[HSE06 ΔSCF on r2SCAN+rVV10 geometries] hydroxyl-covered monoclinic HfO2(-111) with OH densities of 2.3 nm⁻² (terminal) and 2.3 nm⁻² (bridging), surface O atom (bonded to 3 Hf, and to Si of the adsorbate; 1.4 Å below the adsorbate-free surface's top heavy atom) beside intact adsorbed SiH2(NMe2)2, adsorbed at an areal density of 0.76/nm² (remark: its lab check passed, but had no case like this; a bond of the surface opens): core-level O 1s binding energy (from the vacuum level of the adsorbate-free surface, calibrated to one measured line) = 536.04 eV, core-level O 1s binding-energy shift (relative to the substrate's own line) = 0.84 eV
[r²SCAN] Al7BN8 (space group No. 8), Fe_Al, ordered alloy, Wyckoff position 4b, coordinated by 4 N at an average distance of 1.90 Å: local moment on the Fe atom (charge +1, in its PAW sphere) = 3.29 μB, local moment on the Fe atom (charge 0, in its PAW sphere) = 3.87 μB, local moment on the Fe atom (charge -1, in its PAW sphere) = 3.42 μB, local moment on the Fe atom (charge -2, in its PAW sphere) = 3.08 μB
[ωB97M-V/SMD//B3LYP-D4] third transition state in the aqueous cleavage of the Si-H bond of Si(OH)-H on an edge of a ten-atom cage cut from silicon and capped with H, as on a (100) face (a cluster model of silicon) by water (helped by NH3), 3 further explicit waters, etchant at 1 mol/L, associative path; at this point: H transfer: intrinsic atomic orbital charge on the central Si = 1.12 e, intrinsic atomic orbital charge on the leaving H = -0.43 e
[ωB97M-V/SMD//B3LYP-D4] the aqueous cleavage of the Si-Si bond of Si(SiH3)2(OH)-SiH3 (a cluster model of silicon) by OH⁻, 4 further explicit waters, etchant at 1 mol/L, associative path (remark: this method missed its lab check): Gibbs energy barrier at 25 °C (largest rise from the reactants or any minimum reached first) = 38.9 kJ/mol, log10 of the Eyring rate per bond in s⁻¹ (25 °C, 1 mol/L of etchant) = 6.0, log10 of the second-order Eyring rate constant per bond in L mol⁻¹ s⁻¹ (25 °C, dilute limit) = 8.6
[transition-state theory on RPBE//r2SCAN+rVV10] β-Si3N4(10-10) with 4.5 × 10¹⁴ NH2/cm² and 4.5 × 10¹⁴ NH/cm², etch step (*N)2SiF2 + HF(g) → (*N)SiF3 + *NH (HF breaking the Si-N back bond, with a neighbouring group of the surface as the proton's relay; once the site has reacted with 1 HF), A_cell = 1.32 nm² (remark: r2SCAN+rVV10 missed its lab check on barriers): log10 of the rate of crossing the barrier in s⁻¹ (from the gas at 1 Torr, per free site, 250 °C) = -6.5, log10 of the rate of crossing the barrier in s⁻¹ (from the gas at 1 Torr, per free site, 600 °C) = -2.7, log10 of the rate constant of crossing the barrier in s⁻¹ (from the adsorbed state, 25 °C) = -12.6, log10 of the rate constant of crossing the barrier in s⁻¹ (from the adsorbed state, 250 °C) = -1.8, log10 of the rate constant of crossing the barrier in s⁻¹ (from the adsorbed state, 600 °C) = 4.0
[RPBE//rev-vdW-DF2] reaction Pt(CH3)(Cp)* → Pt(Cp)* + CH3* on Pt(111) (remark: an adsorbate's ring lies on the surface, and has nearly left its metal): activation barrier from the adsorbed reactant = 0.78 eV
[r²SCAN] amorphous In-Ga-Zn oxide (In:Ga:Zn = 3:2:1), Ga atom (bonded to 4 O; 3.68 Å from the defect) at an O vacancy holding one H (charge +1; as H on metal; the missing O was bonded to 1 In, 1 Ga and 2 Zn; nearest metals In at 2.0 Å, Zn at 2.1 Å, Zn at 2.3 Å, Ga at 2.5 Å and In at 3.6 Å) (remark: such values missed their lab check; a learned potential made the glass; includes a lasting rearrangement of the glass): quadrupole coupling C_Q of ⁷¹Ga = 4.3 MHz, field-gradient asymmetry η = 0.23
[HSE06 on r2SCAN geometries] amorphous ternary oxide containing indium and gallium in a mole ratio of 1 to 2, In atom (bonded to 5 O and 1 H; to 6 O without the defect; 2.31 Å from the defect) at an O vacancy holding one H (charge +1; as H on metal; the missing O was bonded to 3 In and 1 Ga; nearest metals Ga at 1.9 Å, In at 2.1 Å, In at 2.3 Å, In at 2.7 Å and In at 3.6 Å) (remark: such values missed their lab check, which had only other elements; a learned potential made the glass): quadrupole coupling C_Q of ¹¹⁵In = 337 MHz
[GGA-PBEsol] (101) surface of α-cristobalite SiO2 with 4.9 Q³ silanols/nm², band of the torsion of OH bonded to Mo (mixed with the motion of the slab's own bonds; one mode per cell) at the reacting site after the step O-MoCl4* + H2O → O-MoCl3(OH)* + HCl (earlier: MoCl5 binds at O-H and loses Cl as HCl), 1.6 nm² per periodic cell (remark: such values missed their lab check in r2SCAN+rVV10; the product may have lower forms; less sure, as it couples to atoms that were held): harmonic wavenumber = 849 cm-1
[RPBE//rev-vdW-DF2] Al(N(CH3)2) adsorbed on Al-terminated NiAl(100) (remark: the same calculation in rev-vdW-DF2 missed its lab check): formation energy (against Al(s), CH4(g), NH3(g) and H2(g)) = 1.43 eV
[harmonic transition-state theory on optB88-vdW//rev-vdW-DF2] HCHO(ads) → HCO(ads) + H(ads) on chd-precovered (1.9 nm⁻²) Ru(0001), 1.59 nm² cell, chd: 1,3-cyclohexadiene (remark: the same calculation in rev-vdW-DF2 missed its lab check on clean surfaces' barriers; an adsorbed state may be short-lived): log10 of the backward rate constant in s⁻¹ (300 °C, per site at unit coverages) = 9.5
[B3LYP-D4/C-PCM with no outer waters] [Ir(C6H5N3)(OH)(H2O)4]2+ cation in aqueous media, octahedral, singlet, ligand bound by 1 ring N, protonated at ring N; ligand, in any protonation state: benzotriazole: O-H bond length of the most positive H = 0.975 Å, zero-point energy = 595.4 kJ/mol, coordination number of Ir = 6
[PBEsol ΔSCF on HSE06 geometries] amorphous Al2O3 on amorphous InGaZnO4, Al atom (bonded to 4 O at 1.68 to 1.87 Å; 3.0 Å from the defect's centre; 1.9 Å into the amorphous Al2O3 from the interface) at an O vacancy with added S (charge +6; 0.9 Å into the amorphous InGaZnO4 from the interface) in a stack (remark: atoms' shifts narrowly missed their lab check; one small model of the interface; includes a wider rearrangement of the stack; an unsure alignment; atoms move off their sites; the frozen core made Al's shifts 12% off in test molecules): core-level Al 2p binding-energy shift (relative to the same atom without the defect) = 1.22 eV, initial-state part of the Al 2p shift (relative to the same atom without the defect) = 1.22 eV, final-state (screening) part of the Al 2p shift (relative to the same atom without the defect) = 0.00 eV
[rev-vdW-DF2] Mo((CH3)3CN)2Cl2 adsorbed on Mo(110) precovered with 3.4 C2H5 per nm², 1.75 nm² cell (remark: this method missed its lab check on clean surfaces; it may split as it lands; an adsorbed state may be short-lived): change in adsorption energy from the clean surface (positive if weaker) = 1.54 eV
[r²SCAN] Aurivillius-phase strontium bismuth tantalate (space group No. 36), W_Sr: distance from the W atom to its nearest neighbour, O (charge +4) = 1.73 Å, displacement of the W atom from the lattice site (charge +4) = 0.71 Å, distance from the W atom to its nearest neighbour, O (charge +3) = 1.73 Å, displacement of the W atom from the lattice site (charge +3) = 0.66 Å, distance from the W atom to its nearest neighbour, O (charge +2) = 2.02 Å, displacement of the W atom from the lattice site (charge +2) = 0.94 Å
[PBEsol on HSE06 geometries] monoclinic ZrO2 (space group P21/c), Al on Zr's site next to Sc on Zr's site, charge -1, spin 1/2, about C1 symmetry, nucleus: Zr with 7 O at 2.06 to 2.31 Å, 4.01 Å from the atom with the most spin (remark: this charge is never the stable one; the isotropic part is numerically unsure by about 3 MHz; the isotropic part lacks core polarization): isotropic ⁹¹Zr hyperfine coupling a = -0.24 MHz